DFT results

With OFR2, we obtain for CrAs2 (chromium diarsenide) (No. 36) an average volume per atom of 15.1 Å³/atom. Calculations on B1 N5 Sc3 Y1 (No. 44) with DFT (PBEsol) yield a computed minimum direct energy gap of 0.302 eV. With rev-vdW-DF2, we obtain for Ag2 Br6 W1 (No. 148) an average volume per atom of 27.0 Å³/atom. With DFT (r2SCAN), we obtain for Ge1 La1 Pt1 (No. 194) (using the LaCuGe cell parameters) a mean NN distance of 2.732 Å and a mean bond length between the Pt site and its 3 nearest neighbours of 2.486 Å. With hybrid DFT (HSE06), we obtain for As1 H4 O8 P1 Rb2 (No. 5) a computed energy gap of 6.33 eV. Calculations on Hg6 Pb1 S8 Zn1 (No. 6) (using the ZnPbHg6Se8 cell parameters) with DFT (PBEsol) yield a mean NN distance of 2.586 Å and a mean bond length between the S site and its 4 nearest neighbours of 2.669 Å. With WC, we obtain for Al1 La2 Lu1 O6 (No. 6) (under uniaxial strain of -1% in the [001] direction) a m_e* of 0.55 m_0. Calculations on Pt3Se (Cmcm) with DFT (PBEsol) yield an average volume per atom of 16.2 Å³/atom. With DFT-LDA, we obtain for C4H5NO4Se (No. 2) (using the C4H5NO4S cell parameters) (remark: doubtful) a m_e* of 2.12 m_0. Calculations on rocksalt barium monoxide (strained +3% in shear between [001] and [110]) with sX-LDA (remark: doubtful) yield a m_e* of 0.48 m_0. Experiment gives unstrained BaO (phase not stated) an electron mass of 0.59 m_e (600 K, Hall mobility). With DFT (PBEsol), we obtain for Yb2O2S (ytterbium oxysulfide) (No. 164) (pressurized to 3 GPa) (remark: doubtful) a m_e* of 0.63 m_0. With DFT (r2SCAN), we obtain for As2 Sb2 V1 Zr3 (No. 187) a net spin moment of 0.23 μ_B/atom.